Simulation summary

DFT (r2SCAN) predicts that CuAl3As2Se2 (space group P-4m2) (lattice parameters set to CuAl3As2Te2 values) (remark: without LO-TO splitting) has a top optical phonon of 362 cm⁻¹. HISS gives Sr2TiPbO6 (space group Fm-3m) (lattice parameters set to Ba2TiPbO6 values) a theoretical smallest direct gap of 3.703 eV. PET-MAD-S 1.6 (machine-learned potential) gives K2MgGeSe2S2 (space group C2) a volume of 25.6 Å³ per atom. WC gives CsCuS (space group Cmcm) an energy of formation of -0.75 eV per atom.